Simulation summary

Calculations on substitutional Mn on the In site (Mn(In)) in bixbyite diindium trioxide in No. 206 (on the In site with 6 O neighbours at a mean 2.19 Å, net spin 3 μB at charge +1 and 4 μB at charge 0, in a metastable form at charge +1) with DD-r²SCAN (remark: such values missed their lab check) yield a reorganization energy in charge state +1, from the optimized geometry of charge state 0 of 1.17 eV, a Huang–Rhys factor in charge state +1, starting from the geometry of charge state 0 of 26, an effective phonon energy ħΩ in charge state +1, along the +1/0 configuration coordinate of 42 meV, a reorganization energy in charge state 0, from the optimized geometry of charge state +1 of 1.48 eV, a Huang–Rhys factor in charge state 0, starting from the geometry of charge state +1 of 37 and an effective phonon energy ħΩ in charge state 0, along the +1/0 configuration coordinate of 37 meV.
Calculations on substitutional Cu on the Cd site (Cu(Cd)) in cadmium(II) telluride (net spin 1 μB at charge 0 and 0 μB at charge -1) with HSE06 (remark: from an extrapolated curve; such values missed their lab check) yield a reorganization energy in charge state 0, from the optimized geometry of charge state -1 of 0.10 eV and a Huang–Rhys factor in charge state 0, starting from the geometry of charge state -1 of 9.4.